Simulation summary

formula & symmetry & theory & bulk modulus [GPa] \\
\hline
Sc$_3$Au$_2$Zn & P4/mmm & r2SCAN & 102 \\
ordered Cs$_{0.25}$Rb$_{0.25}$K$_{0.5}$CdAs & C2/m & r2SCAN & 29 \\
Mg$_4$Sb$_2$O & I4/mmm & MACE-MPA-0 (machine-learned potential) & 58 \\
InGa$_6$As$_7$ & R3m & PET-OMAD-S (machine-learned potential) & 61 \\
barium zirconium sulfide (BaZrS$_3$) & C2/m & PBEsol & 43 \\
Mo$_3$Rh$_2$Cu$_3$ & Amm2 & PBEsol & 231 \\
Ca$_3$Mg$_3$Zn$_2$ & P-62m & PET-OMAD-S (machine-learned potential) & 31 \\
V4Mo2N3 & C2 & r2SCAN & 295 \\
CsO$_4$Br & F-43m & SevenNet-l3i5 (machine-learned potential) & 9 \\
KNaCdS$_2$ & I-4m2 & LDA & 32 \\
BeAg2SiS4 & I-42m & BEEF-vdW & 63 \\
ZnCd$_3$Hg$_2$Se$_4$Te$_2$ & Cm & MACE-MPA-0 (machine-learned potential) & 40 \\
Mg3Co2Ga & P4/mmm & PBEsol & 73 \\
Ba3Sr2N2S2 & Cm & SevenNet-0+D3(BJ) (machine-learned potential) & 34 \\
Au$_2$HgGeTe$_4$ & I-42m & PBEsol & 53 \\
MgBePb2As4 & I-4 & PBEsol & 52 \\
MoCrN & P4/nmm & PBEsol & 324 \\
Ag2Sb & Fm-3m & BEEF-vdW & 52 \\
KCuC2 & P4/mmm & PBEsol & 35 \\
ordered Cs$_{0.5}$Rb$_{0.5}$HCl$_2$ & I422 & WC & 12 \\
ordered Y$_2$Co$_2$In$_{0.5}$Ga$_{0.5}$ & C2/m & PBEsol & 101 \\
BaAgP & P6$_3$/mmc & PET-OMAD-S (machine-learned potential) & 53 \\
ordered Mg$_{0.75}$Zn$_{0.25}$GeAs$_2$ & P1 & PET-OMat-S (machine-learned potential) & 52 \\
CaMg$_5$As$_4$ & P-3m1 & PET-OMAD-S (machine-learned potential) & 52 \\
ScNiRhSi2 & I-4m2 & HSE06 & 170 \\
RbK4CuSb2 & R-3m & PBEsol & 17 \\
MoN2F4 & P-1 & rVV10 & 17 \\
SrPt$_2$In$_2$ & I4/mmm & PBEsol & 93 \\
ordered ScClI$_{0.5}$Br$_{1.5}$ & P1 & PET-MAD-S 1.6+D3(BJ) (machine-learned potential) & 13 \\
ordered Ga$_2$Si$_{0.5}$Ge$_{1.5}$O$_7$ & R-3m & PBEsol & 218 \\
TiNbSi & I4mm & PBEsol & 169 \\
CuMgAs & P6$_3$mc & PET-MAD-S 1.6 (machine-learned potential) & 62 \\